| crystal | space group | case | experimental value | functional | remark | bulk modulus B [GPa] |
|---|---|---|---|---|---|---|
| CoNiAg2 | P-6m2 | - | - | MACE-MPA-0 (machine-learned potential) | - | 125 |
| Hf4NbN4 | I4/m | - | - | MACE-MPA-0 (machine-learned potential) | - | 248 |
| Al5PAs4 | Imm2 | - | - | DFT (PBEsol) | - | 75 |
| CrPt4CoP | P4/mmm | - | - | PET-OMat-S (machine-learned potential) | - | 186 |
| TiTaIrRu5 | Pmm2 | - | - | DFT (r2SCAN) | - | 290 |
| L12 TiAl3 | Pm-3m | - | TiAl3 (tI8, I4/mmm): bulk modulus 105.6 GPa (polycrystal, average of single-crystal constants) | DFT (LDA) | - | 118 |
| LaPtGa5 | P4/mmm | - | - | PET-OMat-S (machine-learned potential) | - | 73 |
| SiSe2 | P-3m1 | on the lattice of SiS2 | - | optB88-vdW | - | 99 |
| BaMn2NP | Cmcm | - | - | MACE-MPA-0 (machine-learned potential) | not the ground state | 55 |
| CoPt6Mn5 | Cmmm | - | - | PET-OMat-S (machine-learned potential) | - | 147 |
| Zn3STe2 | P3m1 | - | - | PET-OMAD-S (machine-learned potential) | - | 54 |
| AgScInAl | Pmmm | - | - | PET-OMAD-S (machine-learned potential) | - | 83 |